First-principles data

O6 Ru1 Ti1 Y1 (P21/m, no. 11)
functional: r²SCAN
lowest optical phonon frequency at Γ: 65 cm⁻¹